compound	space group	case	theory	remark	result
As2Se3	C2/m	Br on Se's site, on the 4i site with 3 As neighbours at a mean 2.62 Å	r²SCAN+rVV10	-	nearest-neighbour Br–As distance, charge state +1 2.74 Å; Br off-site displacement, q = +1 0.08 Å; nearest-neighbour Br–As distance, charge state -1 2.59 Å; Br off-site displacement, q = -1 0.40 Å
Heusler Cu₂ScAl	-	r2SCAN lattice parameters and atomic positions	HSE06 + Boltzmann transport with a constant mean free path	the same calculation in r2SCAN missed its lab check	low-field ordinary Hall constant at 295 K (positive if hole-like) 2.93 ×10⁻¹⁰ m³/C
decomposition of surface-bound N₂ to 2 surface-bound nitrogen atoms on the Ru(0001) facet	-	-	harmonic transition-state theory on optB88-vdW//rev-vdW-DF2	the same calculation in rev-vdW-DF2 missed its lab check on barriers	log10 kf(200 °C) in s⁻¹ -3.5; log10 kf(300 °C) in s⁻¹ -0.8; log10 kf(400 °C) in s⁻¹ 1.1; log10 of the reverse rate constant in s⁻¹ at 300 °C, per site at unit coverages -13.3; log10 of the fraction of gas-phase collisions with the surface that lead to reaction at 300 °C -10.1
SiO₂ film on a relaxed Si₀.₇₅Ge₀.₂₅(001) substrate	-	O atom (bonded to 2 Si at 1.61 Å with an angle of 164°; 5.8 Å into the amorphous SiO2 from the interface) in a stack	HSE06 ΔSCF	atoms' shifts narrowly missed their lab check; one small model of the interface; the alloy is an ordered stand-in	oxygen 1s binding energy minus its average over the interior of the amorphous SiO₂ layer -0.07 eV
gas-phase reaction MoCl5 + Si(OCH3)(OSiH3)3 → Mo(CH3O)Cl4 + SiCl(OSiH3)3	-	second reactant: a molecular model of a methoxy group; surface modeled: silica	r²SCAN-D4//ωB97X-D3(BJ)	not checked against measurements	reaction enthalpy ΔHr (298 K) -22.5 kJ/mol
AlH3(N(CH3)3) adsorbed on Al-terminated θ-CuAl2(001) precovered with 2.2 dmap per nm²	-	1.83 nm² cell, dmap: 1-dimethylamino-2-propoxide	rev-vdW-DF2	the surface itself rearranges	net Bader charge of the adsorbate -0.32 e; adsorption-induced work function change -0.45 eV; maximum harmonic vibrational wavenumber of the adsorbate 3045 cm-1
Br atom loss from gas-phase SiH₂Br⁻ to give SiH₂⁻	-	-	ωB97M-V//ωB97X-D3(BJ)	not checked against measurements	ΔE_diss(0 K) 3.94 eV
reaction HfCl* → Hf* + Cl* on Si-terminated HfSi(210) (axes b < c < a)	-	-	optB88-vdW//rev-vdW-DF2	this method puts whole depositions too far uphill	ΔE of reaction with adsorbates at infinite separation 0.94 eV
gaseous RhCl2(NH2)	-	name: amidodichlororhodium	binary-encounter-Bethe (BEB) theory on Hartree-Fock orbitals with an ωB97M-V threshold	not checked against measurements; Hartree-Fock's electronic state may differ from DFT's; a ground state's spin is unsure	k_ion (Maxwellian electrons, kBT = 2 eV) 3e-16 m³/s; k_ion (Maxwellian electrons, kBT = 3 eV) 2.5e-15 m³/s; k_ion (Maxwellian electrons, kBT = 5 eV) 1.7e-14 m³/s; k_ion (Maxwellian electrons, kBT = 10 eV) 9e-14 m³/s
gas-phase dissociation Ru(CO)3(CNMe) → Ru(CO)2(CNMe) + CO	-	CNMe: methyl isocyanide	r²SCAN-D4//ωB97X-D3(BJ)	not checked against measurements	BDE(0 K) 2.03 eV
W self-adatom on W(110) with 25 at.% Pd in the outermost layer	-	-	DFT-PBEsol	the same calculation in r2SCAN+rVV10 missed its lab check on metal adatoms; the added element's arrangement is assumed	ΔE_ads from the free atom (negative = exothermic) -7.541 eV
wurtzite gallium nitride	No. 186	F_N-V_Ga complex, total spin moment of 1 μB in the +2 charge state and 2 μB in the +1 charge state	HISS	the spin is unsure; may be a broken-symmetry spin state; this method missed its lab check	(+2/+1) charge transition level above the VBM 1.00 eV; (+2/+1) charge transition level below the CBM 3.06 eV
TiAl3	I4/mmm	dissolved Fe, rich limits set by the pure elements or spontaneous vacancies, ignoring other compounds	RPBE on r²SCAN geometries	the same calculation in r2SCAN missed its lab check; this route is in doubt	Ti-rich equilibrium activation enthalpy of diffusion via V_Al, with its most stable site as the zero of energy 2.48 eV; activation energy for Al-vacancy-mediated diffusion at equilibrium under Al-rich conditions, referenced to the most stable site 4.42 eV
Hf(NEtMe)4 adsorbed on bare AlN(10-10)	-	molecular adsorbate, areal density 0.59 nm⁻²	HSE06-D3//r²SCAN+rVV10	not checked against measurements; partly dissociated, with a bond stretched by over 18%; at best metastable, as a reacted form is lower in r2SCAN+rVV10	adsorption energy E_ads (negative = exothermic) -5.94 eV
amorphous organosilicate dielectric (SiCOH) averaging 0.33 methyl groups per silicon atom (simulated as Si₃₀C₁₀O₅₅H₃₀)	-	reaction Si-CH3 + HCl → Si-Cl + CH4 of one molecule with one Si-CH3 bond, at one 1.84 Å bond picked for a low transition state, with the attacked Si bonded to 3 O and 1 C, and the leaving C to 3 H and 1 Si at angles of 111°, 111° and 111° to the bond, before the molecule comes	r²SCAN+rVV10	the glass is a bond-switching model	atoms-in-molecules (AIM) charge on the Si undergoing attack 3.16 e; Bader charge of the leaving carbon -0.71 e
amorphous Si3N4 with 4.3 NH2 and 4.3 NH per nm²	-	full inhibitor layer of CF3C2H4SH (bound by CF3C2H4SH + NH2* → C3H4SF3* + NH3), 1.16 nm² cell, 3.4 molecules per nm²	r²SCAN+rVV10	one patch of a glass that a learned potential made; the slab has a lower form; this layer may not form	energy of the highest occupied electronic state of the slab with respect to the vacuum level -6.15 eV; vacuum-referenced conduction band minimum (CBM) of the slab -2.29 eV
second transition state in the aqueous cleavage of the Si-O bond of Si(OH)3-OSO2OH (a cluster model of SiO2 in sulfuric acid) by acid hydrolysis with H3O⁺	-	3 further explicit waters, etchant at 1 mol/L, associative path; at this point: Si-O breaks and H transfer	ωB97M-V/SMD//B3LYP-D4	-	Wiberg bond index (WBI) for the Si-O bond to the departing group 0.40; partial charge on the central Si from IAO population analysis 1.90 e; leaving O atom charge (IAO) -0.94 e
bare Mo(110)	-	surface Mo atom (bonded to 10 Mo, and to N of the adsorbate; 0.1 Å above the adsorbate-free surface's top heavy atom) beside reacted N2O (split into N2 (on Mo) and O (on Mo)), coverage 0.89 per nm²	r²SCAN ΔSCF on r²SCAN+rVV10 geometries	other products may be lower	Mo 3d5/2 XPS peak position on a Fermi-referenced binding-energy scale calibrated with one measured line 227.92 eV; Mo 3d5/2 relative binding energy (substrate line set to zero) 0.02 eV; Mo 3d5/2 BE shift from the substrate line (initial-state part only) 0.14 eV; final-state contribution to the Mo 3d5/2 core-level shift relative to the substrate peak -0.12 eV
nickel monosilicide (NiSi)	No. 59	relaxed using the r2SCAN functional, a the shortest axis and c the longest	DFT-r2SCAN	-	product of bulk resistivity and electron mean free path for current along a, with constant mean free path 14.4 ×10⁻¹⁶ Ω m²; ρλ along the b axis at constant λ 16.0 ×10⁻¹⁶ Ω m²; c-axis ρ₀λ figure of merit in the constant-mean-free-path approximation 11.1 ×10⁻¹⁶ Ω m²; ρ·λ (constant-MFP model, with ρ taken as 3/Tr σ) 13.5 ×10⁻¹⁶ Ω m²
am-Al₂O₃ with a surface OH concentration of 7.2 per nm²	-	C atom (bonded to 3 H and N; one of 2 alike) of intact adsorbed SiMe3(NMe2), adsorbed at a surface density of 0.90 × 10¹⁴ per cm²	HSE06 ΔSCF on r²SCAN+rVV10 geometries	not checked against measurements; one small patch, and a learned potential made the glass; the surface is metastable, as it has a lower form	C 1s core-level shift relative to C bonded to 3 H and one N in gas-phase SiMe3(NMe2) 0.08 eV
tetragonal (P42/nmc) Hf0.5Zr0.5O2 with W on 6.25% of the cation sites and compensating vacancies on 3.12% of the cation sites	-	stress-free, one quasi-random Zr15Hf14W2O64 cell	DFT (LDA)	not checked against measurements; the tetragonal cell is distorted, and is tetragonal only on average	theoretical electronic band gap (counting any defect levels) 2.87 eV
InGaZnO4	P2/m	Zn on Ga's site next to Zn on Ga's site, Ga and Zn ordered in rows, charge -1, spin 1/2, about Cs symmetry, nucleus: Ga with 5 O at 1.88 to 2.03 Å, 4.0 Å from the atom with the most spin, mean of 2 alike	DFT-HSE06	-	⁶⁹Ga quadrupole coupling constant -3.69 MHz; η_EFG 0.66; Voronoi atomic spin population ρ 0.000 electrons; d-projected spin magnetization within the atom's PAW sphere 0.001 electrons
amorphous multicomponent oxide with In, Ga and Zn cations in a mole ratio of 3:1:2	-	O atom (bonded to 3 In and 1 Zn at 1.91 to 2.24 Å), pristine, quenched model 4	HSE06 on r²SCAN geometries	such values missed their lab check; a learned potential made the glass	nuclear quadrupole coupling constant C_Q of ¹⁷O 2.50 MHz
monoclinic HfO₂(-111) hydroxylated to 2.3 bridged and 2.3 terminal OH groups/nm²	-	surface O atom (bonded to 3 Hf, and to Si of the adsorbate; 1.0 Å below the adsorbate-free surface's top heavy atom) beside intact adsorbed SiH2(NHtBu)2, adsorbed at a surface density of 0.76 × 10¹⁴ per cm²	r²SCAN+rVV10	-	minimum O–Hf bond length 2.27 Å; longest O-Hf bond distance 2.41 Å; O–Si bond length to the adsorbate 1.73 Å
Ta₂PdSe₆	No. 12	r2SCAN-optimized geometry with lattice parameters b < c < a	DFT-HSE06	without dispersion, so weakly bound layers or chains may lie too far apart	⟨vF⟩ 5.27 ×10⁵ m/s
the gas-phase dissociative ionization e⁻ + CoClBr → CoCl⁺ + Br + 2 e⁻	-	-	B2GP-PLYP-D3(BJ)//ωB97X-D3(BJ)	not checked against measurements	0 K thermochemical limit for the reaction 12.29 eV
monoclinic P21/c phase of HfO₂ with 1.56% uncompensated vacancies on the O sublattice	-	Hf₃₂O₆₃ cell, energetically most favorable orientation of this phase when held to the polar phase's (001) plane at +2% equibiaxial strain	HSE06 on r²SCAN+rVV10 geometries	not checked against measurements	theoretical electronic band gap (counting any defect levels) 2.70 eV
isolated N adatom on Ir(111)	-	-	transition-state theory on r²SCAN+rVV10	this method missed its lab check on barriers	k_hop per path along the easiest direction (T = 25 °C) 4.8 s⁻¹; k_hop per path along the easiest direction (T = 100 °C) 1500 s⁻¹; k_hop per path along the easiest direction (T = 250 °C) 980000 s⁻¹; k_hop per path along the easiest direction (T = 400 °C) 3.7e+07 s⁻¹
diamond (carbon)	-	F_C center, in the q = +1 charge state	HSE06 (partly with r²SCAN force constants) + T-matrix	not checked against measurements; from a small supercell, whose images affect the defect strongly	ν_res for phonon scattering 8.5 THz
Si(100)-(2×1), with one F on each dimer atom	-	etch step F2(g) → F (on a further Si) + F (on the site's neighbour Si and the site's own Si), with the surface's Si-Si (the named bond) parted (the first reaction of F2 near the Si-Si back bond of (*Ge)(*Si)(*SiF)SiF; Ge in place of one of the site's Si neighbours), 1.18 nm² cell	r²SCAN+rVV10	this method missed its lab check on barriers; another bond may react more easily; no saddle was found	Ea from the start of the path 0.00 eV
hydroxylated α-cristobalite SiO₂(101) with 4.9 single silanols per nm²	-	reaction O-TaCl4* + BH3 → O-TaHCl3* + BH2Cl (ligand swap with a co-reactant; following O-H* + TaCl5 → O-TaCl4* + HCl; the grafted Ta is bonded to one O and one OH of the surface), A = 1.63 nm² per surface cell	ωB97M-V//r²SCAN+rVV10	not checked against measurements; the saddle may be that of another motion	activation energy from the adsorbed state 0.98 eV; relative energy of the transition state (zero = separated reactants) 0.20 eV; reverse activation energy from the adsorbed products 0.40 eV; overall energy barrier including desorption (largest rise from any state to a later one) 1.27 eV
a-InGaO (In:Ga = 1:5)	-	O atom (neighbours Ga at 1.85 Å (which has 4 O), Ga at 1.94 Å (6 O), Ga at 1.96 Å (5 O); 3.19 Å from the defect) at an O vacancy holding one H (charge +1; as H on metal; the missing O was bonded to 1 In and 3 Ga; nearest metals Ga at 2.0 Å, In at 2.3 Å, Ga at 2.4 Å, Ga at 2.9 Å and In at 3.6 Å)	r²SCAN ΔSCF	not checked against measurements; a learned potential made the glass; without the cell's charged background, about 0.2 eV higher per unit of positive charge	O 1s core-level shift (CLS) from the mean O binding energy in the pristine film 0.25 eV